With r²SCAN+D3(BJ)-ATM, we obtain for cubic TaTlSr2O6 in Fm-3m, No. 225 a V/N of 14.3 A^3/atom.

With PBEsol, we obtain for Al2Ge2O7 in C2/m (remark: without LO-TO splitting) a highest phonon wavenumber at q = 0 (without LO–TO splitting) of 1099 1/cm.

Calculations on trigonal ordered TiS0.25Se1.75 in P3m1, No. 156 with rVV10 yield a mass density of 4.862 g/cm³, a mean nearest-neighbour distance of 2.559 Å, a lattice parameter a of 3.561 Å, a c lattice constant of 24.15 Å and a mean Ti-site bond distance (CN = 6) of 2.566 Å.

Calculations on rhombohedral Mg3N2 in R-3c, No. 167 (-1% strain applied along the [0001] axis) with PET-MAD-S 1.6+D3(BJ) (machine-learned potential) yield a strain energy of 0.666 meV atom⁻¹ and a σ (uniaxial, tension positive) of -1.793 GPa.

Calculations on tetragonal NiCuLaGe2 in I-4m2, No. 119 (using the LaCuAuGe2 cell parameters) with r2SCAN yield a bulk resistivity at room temperature of 26.4 μΩ-cm.

Calculations on trigonal PtSn3S6Se2 in P3m1, No. 156 with HSE06+D3(BJ) yield a calculated direct gap Eg,dir of 2.190 eV.

Calculations on monoclinic Y4PNS2 in P2/m, No. 10 with BEEF-vdW yield a V/N of 20.1 A^3/atom.

With r2SCAN, we obtain for cubic NbInMg4O8 in F-43m, No. 216 a V/N of 11.4 A^3/atom.

With HISS, we obtain for CaCu4P2 in R-3m (+0.5% biaxial strain in the (0001) plane) a calculated bandgap energy of 0.00 eV.

With GAM, we obtain for hexagonal CdNaP in P6_3/mmc, No. 194 a V/N of 24.4 A^3/atom.

With M08-SO, we obtain for rhombohedral Ga4CdP4Se in R3m, No. 160 a calculated bandgap energy of 3.96 eV.

With PBEsol, we obtain for MgBi2O6 in P42/mnm (remark: without LO-TO splitting) a highest phonon wavenumber at q = 0 (without LO–TO splitting) of 643 1/cm.

Calculations on orthorhombic Mg3SeO2 in Cmc2_1, No. 36 with BLYP yield a hole eff. mass (directional harmonic avg.) of 2.152 m_0.

With PET-OMat-S (machine-learned potential), we obtain for B2 CoSi (-0.5% strain applied along the [001] axis) a V/N of 10.8 A^3/atom.

Calculations on trigonal Zr3S2Se4 in P3m1, No. 156 with TASK yield a calculated direct gap Eg,dir of 1.650 eV.

Calculations on orthorhombic ordered Nb0.5Ta1.5Ru in Amm2, No. 38 with LDA (remark: doubtful: it includes the strain energy of another functional's geometry) yield a formation enthalpy of -0.23 eV/atom.